Simulation summary

Task: estimate the PBEsol+SOC result for the (0001) surface plane of Cr1 Rh3 (space group P63/mmc) (8.4 Å slab).
Answer: WF 4.96 eV

Q: What does r2SCAN+D3(BJ) give for Al1 Hf1 Rh4 Zn2 (space group P4/mmm)?
A: The density of states N(E) averaged over approximately E_F ± 0.4 eV is 0.230 states/eV per atom.

Q: What does DFT-LDA give for a W-on-Ag substitution in B11 TiAg (1 out of 16)?
A: The density of states N(E) averaged over approximately E_F ± 0.4 eV is 0.671 states/eV per atom.

Task: estimate the r²SCAN result for a Bi-on-Ca substitution in K2NiF4-type dicalcium silicate (1 out of 18).
Answer: computed widest DOS gap near the Fermi level E_F 3.670 eV and computed energy gap between occupied and unoccupied states 0.000 eV

Q: What does r²SCAN give for the (1 0 0) surface plane of Ag1 Al1 Cd2 O4 (space group I-42m) (5.1 Å slab)?
A: The surface formation energy is 1.32 J/m2.

Task: estimate the r2SCAN+SOC result for the (100) surface of Ta3Ge2 (space group P4/mbm) (13.6 Å film).
Answer: WF 4.41 eV

Q: What does PET-OMat-S (machine-learned potential) give for P substituting for C (site 3 of 3) in Ti3V3C5N (space group P4/mmm) (1 in 20)?
A: The substitution energy E_sub is 1.93 eV.

Q: What does PET-OMAD-S (machine-learned potential) give for a neutral Ge vacancy (site 1 of 4) in Ge5Si3 (space group Amm2) (48-atom cell, Ge-rich)?
A: The formation energy is 2.72 eV.

Q: What does r²SCAN give for a neutral Sc-site vacancy in In1 Ru3 Sc4 (space group P4/mmm) (32-site supercell)?
A: The average nearest-neighbor outward relaxation at the defect site is -0.130 Å and the maximum host-atom displacement is 0.917 Å.

Task: estimate the r²SCAN result for a vanadium-on-Ti substitution (next to 4 Pt, 4 Ti and 4 Zn) in Pt2 Ti3 Zn1 (space group Pmma) (1 out of 12).
Answer: density of states N(E) averaged over approximately E_F ± 0.4 eV 0.617 states/eV per atom, spin polarization near the Fermi level 7.28 % and maximum site-projected spin moment 1.731 μB

Q: What does GGA-PBEsol give for a Ru-on-Zn substitution in ilmenite-type zinc metastannate (1 out of 8)?
A: The cell spin magnetic moment is 0.075 μB and the maximum site-projected spin moment is 0.100 μB.

Q: What does PBEsol+DMFT give for a neutral Ir-on-Nb antisite defect in Al1 Fe1 Ir1 Nb1 (space group F-43m) (32-site supercell)?
A: The largest long-lived d-shell local moment in the paramagnetic state is 1.605 μB and the max. instantaneous d moment is 2.138 μB.

Q: What does PBEsol+D3 give for anti-K2NiF4-type K4OBr2 (remark: doubtful: it includes the strain energy of another functional's geometry)?
A: The enthalpy of formation is -1.79 eV/atom.

Q: What does r²SCAN give for a (110)-oriented film of Bi1 Ga1 Sn1 (film thickness ~12 Å)?
A: The WF is 4.06 eV.

Q: What does HSE12 give for the (1 0 0) surface plane of Ruddlesden-Popper barium orthostannate (space group I4/mmm) (8.3 Å slab)?
A: The computed band gap E_g is 4.01 eV.

Task: estimate the HSE result for the (1 0 0) surface plane of Cu2 La1 P2 (space group I4/mmm) (3.9 Å slab).
Answer: computed band gap E_g 0.00 eV

Task: estimate the r2SCAN+rVV10 result for a neutral W-site vacancy (site 1 of 3) in ordered W0.75Mo0.25O2 (space group Cm) (36-atom cell, μ_i = μ_i(pure element)) (remark: doubtful: it includes the strain energy of another functional's geometry).
Answer: formation energy 0.55 eV

Task: estimate the HSE result for the (0 1 0) surface plane of N6 Sr1 (space group Fddd) (5.7 Å slab).
Answer: surface formation energy 0.27 J/m2

Task: estimate the rev-vdW-DF2 result for a neutral Sr-site vacancy (8-fold site) in Al1 As1 Ge1 Sr2 (space group P-1) (30-atom cell, μ_i = μ_i(pure element)) (remark: doubtful: it includes the strain energy of another functional's geometry).
Answer: formation energy 3.42 eV

Q: What does r²SCAN give for the (1 1 0) surface plane of Ag1 La2 O1 P2 (space group C2/m) (8.0 Å slab)?
A: The computed band gap E_g is 0.88 eV.

Task: estimate the LAK result for the (1 1 0) surface plane of CdO (cadmium oxide) (space group Pm-3n) (8.8 Å slab) (remark: doubtful: it includes the strain energy of another functional's geometry).
Answer: surface formation energy 0.65 J/m2
Experimentally, CdO (Fm-3m) has a mean surface energy of 0.5 J/m² (rough surface enthalpy from heat of dissolution of powder, heat of solution calorimetry).

Task: estimate the r2SCAN+rVV10 result for a Fe-on-Mn substitution in G-phase MnAl12 (1 out of 4).
Answer: substitution energy E_sub 0.24 eV

Q: What does PBEsol+D3(BJ) give for C1 F1 Sr1 (space group C2/m)?
A: The computed band gap E_g is 3.50 eV.

Task: estimate the GGA-PBEsol result for the (1 1 0) surface plane of Nb1 Ti1 (space group Pm-3m) (13.7 Å slab).
Answer: density of states N(E) averaged over approximately E_F ± 0.2 eV 1.715 states/eV per atom